DFT results

When InS [R-3m] is calculated with r2SCAN+rVV10, the net magnetization is 0.00 μB/atom.

We ran DFT (r2SCAN) on BaGdO₃ (barium gadolinium oxide) [No. 167] and found that its net magnetization is 1.20 μB/atom.

When beryllium arsenide [No. 122] is calculated with r2SCAN+rVV10, the net magnetization is 0.00 μB/atom.

When Li3 Mg1 Nb3 O24 W4 Zr1 [No. 25] is calculated with DFT (r2SCAN), the net magnetization is 0.00 μB/atom.

When Ag2TiO3 [C2/c] is calculated with r2SCAN+U, the net magnetization is 0.00 μB/atom.

We ran r2SCAN+U on CuO [Pbcm] and found that its net magnetization is 0.00 μB/atom.

We ran DFT (r2SCAN) on the Cs-K-Ag compound Cs₂KAg [No. 11] and found that its net magnetization is 0.00 μB/atom.

When Sr₂PtIn₂As₃ (strontium platinum indium arsenide) [No. 187] is calculated with r2SCAN+rVV10, the net magnetization is 0.00 μB/atom.

When boron nitride [No. 194] is calculated with hybrid DFT (HSE06), the net magnetization is 0.00 μB/atom.

We ran DFT (r2SCAN) on Cd1 In1 Mg5 Na1 O8 [No. 2] and found that its net magnetization is 0.00 μB/atom.

We ran r2SCAN+rVV10 on ZnSb₂ (zinc antimonide) [No. 96] and found that its net magnetization is 0.00 μB/atom.

When YNbN₂ (yttrium niobium nitride) [No. 141] is calculated with DFT (r2SCAN), the net magnetization is 0.00 μB/atom.

When N4 Sc6 Si1 [No. 139] is calculated with DFT-PBEsol, the net magnetization is 0.00 μB/atom.

We ran DFT (r2SCAN) on LiRh₂As (lithium rhodium arsenide) [No. 225] and found that its net magnetization is 0.00 μB/atom.

When the Na-Au-Tl compound NaAu₂Tl [No. 194] is calculated with DFT (r2SCAN), the net magnetization is 0.00 μB/atom.

We ran DFT (r2SCAN) on cubic boron phosphide and found that its net magnetization is 0.00 μB/atom.

When wurtzite-derived cadmium tin nitride is calculated with r2SCAN+rVV10, the net magnetization is 0.00 μB/atom.

When GaAl₃N₄ (gallium aluminum nitride) [No. 156] is calculated with hybrid DFT (HSE06), the net magnetization is 0.00 μB/atom.

When Ca2 Ge2 Li2 Se3 Sr2 Te4 [No. 166] is calculated with r2SCAN+rVV10, the net magnetization is 0.00 μB/atom.

We ran DFT (r2SCAN) on the Os-Ir compound OsIr [No. 51] and found that its net magnetization is 0.00 μB/atom.

We ran r2SCAN+rVV10 on K₃Ti₃Bi₅Te (potassium titanium bismuth telluride) [No. 187] (remark: the magnetic order is undecided) and found that its net magnetization is 0.03 μB/atom.

When As1 S3 Sc1 [No. 11] is calculated with r2SCAN+rVV10, the net magnetization is 0.00 μB/atom.

We ran r2SCAN+rVV10 on alpha-iron(III) oxide-hydroxide and found that its net magnetization is 0.00 μB/atom.

When Ca₂InN (calcium indium nitride) [No. 63] is calculated with DFT-PBEsol, the net magnetization is 0.00 μB/atom.

When MgGa₂SnN₄ (magnesium gallium tin nitride) [No. 121] is calculated with DFT (r2SCAN), the net magnetization is 0.00 μB/atom.

We ran DFT (r2SCAN) on K₃Sr₂P (potassium strontium phosphide) [No. 129] and found that its net magnetization is 0.00 μB/atom.

We ran DFT (r2SCAN) on Cu₂HgTiSe₄ (copper mercury titanium selenide) [No. 121] and found that its net magnetization is 0.00 μB/atom.

When Li₂₂BeCl₂₄ (lithium beryllium chloride) [No. 111] is calculated with DFT (r2SCAN), the net magnetization is 0.00 μB/atom.

When Mo₂OsAl₄B₂ (molybdenum osmium aluminum boride) [No. 65] is calculated with DFT (r2SCAN), the net magnetization is 0.00 μB/atom.

When Ga4Al2P4S3 [Cmc21] is calculated with r2SCANh, the net magnetization is 0.00 μB/atom.

When CsTi3Bi5 [P6/mmm] is calculated with r2SCAN+rVV10, the net magnetization is 0.00 μB/atom.

We ran r2SCAN+rVV10 on B1 F3 K1 O1 [No. 2] and found that its net magnetization is 0.00 μB/atom.